{"compound": "AlN(0001) with 0.75 ML OH and 0.25 ML H₂O on the top-layer Al atoms", "system": "band of the Al-O stretch of OH2 bonded to Al (mixed with the motion of the slab's own bonds; 3 modes per cell), computational cell 1.0 nm² in area", "method": "r²SCAN+rVV10", "remark": "the slab has an unscreened polarization field; noisy force constants", "k_∥ (Cartesian, interatomic, along the bond) [eV/Å²]": 9.5, "fraction of the band's vibrational character from the assigned motion [%]": 62}
{"compound": "bare InAs(110) surface", "system": "band of the Hf-Cl stretch of Cl bonded to Hf (the lower in wavenumber of 2 such; one mode per cell) at the reacting site after the step HfCl4 → HfCl3* + Cl*, computational cell 1.6 nm² in area", "method": "r²SCAN+rVV10", "remark": "noisy force constants; the product may have lower forms", "k_∥ (Cartesian, interatomic, along the bond) [eV/Å²]": 13.4}